Na2Tl3OsO6 (No. 12) | r²SCAN | V/N 15.2 Å^3/atom